Computed values

[B2GP-PLYP-D3(BJ)//ωB97X-D3(BJ)] gaseous Pd(allyl)2, name: bis(allyl)palladium (remark: not checked against measurements; spin-contaminated): vertical ionization energy = 7.84 eV, adiabatic ionization energy = 7.51 eV
[CCSD(T)//ωB97X-D3(BJ)] gaseous SnH2Br, name: bromodihydridotin (remark: not checked against measurements): vertical ionization energy = 8.55 eV, adiabatic ionization energy = 7.72 eV, vertical electron affinity = 1.94 eV, adiabatic electron affinity = 2.64 eV, anion vertical detachment energy = 3.11 eV
[ωB97M-V//ωB97X-D3(BJ)] gaseous YBr3, name: yttrium tribromide (remark: not checked against measurements): vertical ionization energy = 10.70 eV, adiabatic ionization energy = 9.88 eV, vertical electron affinity = 1.48 eV, adiabatic electron affinity = 1.61 eV, anion vertical detachment energy = 1.72 eV
[PBE0-D3(BJ)//ωB97X-D3(BJ)] gaseous Ta(NEt)H3, name: (ethylimido)trihydridotantalum (remark: not checked against measurements): vertical ionization energy = 9.57 eV, adiabatic ionization energy = 9.13 eV, vertical electron affinity = 0.45 eV, adiabatic electron affinity = 0.68 eV, anion vertical detachment energy = 1.03 eV
[r2SCAN-D4//ωB97X-D3(BJ)] gaseous CoF(NH2), name: amidofluorocobalt (remark: not checked against measurements; an electronic state is unsure): vertical ionization energy = 9.15 eV, vertical electron affinity = 1.36 eV, adiabatic electron affinity = 1.43 eV
[CCSD(T)//ωB97X-D3(BJ)] gaseous allyl, name: allyl radical (remark: not checked against measurements): vertical ionization energy = 8.08 eV, vertical electron affinity = 0.33 eV, anion vertical detachment energy = 0.46 eV
[r2SCAN-D4//ωB97X-D3(BJ)] gaseous Rh(acac)(cod), name: (acetylacetonato)(1,5-cyclooctadiene)rhodium (remark: not checked against measurements): vertical ionization energy = 6.93 eV, adiabatic ionization energy = 6.80 eV
[r2SCAN-D4//ωB97X-D3(BJ)] gaseous Ta(O)H, name: hydridooxotantalum (remark: not checked against measurements; a ground state's spin is unsure): vertical ionization energy = 7.95 eV, adiabatic ionization energy = 7.84 eV, vertical electron affinity = 1.15 eV, adiabatic electron affinity = 1.19 eV